Computed values

Within r2SCAN+rVV10, BeB₂C₂ (Pmmn, orthorhombic) is found to have a ρ of 2.34 g/cm^3, an energy relative to competing phases of 12 meV/atom and a cohesion energy of 6.53 eV/atom.
Within r2SCAN, ZnGa₅O₈ (F4̄3m, cubic) is found to have a lowest principal plasma energy of 2.99 eV, a ratio of the second-largest to the largest principal plasma energy of 1, a solar absorption efficiency of a flat surface of 72 %, a luminous transmittance in daylight (10 nm film) of 94 %, a −ε′/ε″ (633 nm) of 0.00 and a power reflection coefficient at 633 nm of 11 %.
Within r2SCAN, Ca₃ScSi₈ (P4̄m2, tetragonal) is found to have a magnetization M of 0.0 μ_B/atom.
BaCa₂O₃ (P3̄m1, trigonal) (temperature: 300, grain: 1) was studied in r2SCAN, where its lattice thermal conductivity along the most conductive direction at 300 K (BTE, r2SCAN) equals 4.32 W/(m K), its isotropic average of the lattice thermal conductivity tensor at 300 K without isotopic disorder (phonon Boltzmann equation, r2SCAN meta-GGA) equals 3.98 W/(m K), its 4ph scattering rate Γ_4ph normalised by the total rate for heat-carrying modes at 300 K (BTE with r2SCAN force constants) equals 10.1 %, its phonon MFP at 50% of cumulative κL at 300 K from the Boltzmann transport equation with r2SCAN equals 9.2 nm, its lattice thermal conductivity κa at 300 K from r2SCAN BTE calculations equals 4.32 W/(m K) and its b-axis lattice thermal conductivity at 300 K from the Boltzmann transport equation with r2SCAN equals 4.32 W/(m K).
the BaPb₃O₄(112̄0) surface (P6̄2c, hexagonal) was studied in r2SCAN, where its surface energy σ equals 0.4 J m⁻².
Within isotropic Eliashberg theory in r2SCAN, Sc4ZrN5 (I4/mmm) is found to have an isotropic Eliashberg Tc of 0.0 K.
Within r2SCAN, Pb₃CrO₆ (Cmc2₁, orthorhombic) is found to have an electronic contribution to the dielectric constant of 5.31, a minimum optical phonon frequency at q = 0 of 35 cm⁻¹, a frequency of the highest optical mode at the Γ point (LO–TO splitting included) of 960 cm⁻¹ and an average frequency ω_avg of the polar lattice vibrations of 79 cm⁻¹.
Within HSE06, Rb₂InAlF₆ (Fm3̄m, cubic) is found to have a highest Γ-point phonon frequency without LO–TO splitting (HSE06) of 537 cm⁻¹.
Within r2SCAN's bands fitted to HSE06's (with spin-orbit coupling), Ga₂GeSe (I4̄2d, tetragonal) is found to have a HSE06+SOC band gap of the bands used of 1.06 eV.
Within PBEsol, ZrNbB₄ (P6/mmm, hexagonal) is found to have an ω_log of 41.6 meV, a clean-limit London penetration depth of 33 nm, a coherence length ξ of the defect-free superconductor of 6995 nm and a λ × mean-squared phonon energy of 977 meV².
ZnIn₂Se₂S₂ (P4̄2m, tetragonal) was studied in r2SCAN+rVV10, where its maximum acousto-optic figure of merit M2 for longitudinal waves equals 22.51 10⁻¹⁵ s³/kg, its Brillouin figure (n⁷p²/ρv)_max equals 635 10⁻⁹ m² s/kg, its pressure derivative of the average refractive index (dn/dP) equals 16.68 10⁻³ per GPa and its maximum stress-optic constant C equals 21.23 per TPa.
Within BSE on r2SCAN, SrMgF4 (Cmc21) is found to have a linear dichroism at the F 1s absorption edge of 2.14 Mb and a Bethe-Salpeter exciton binding energy Eb of the first F 1s absorption peak of 1.0 eV.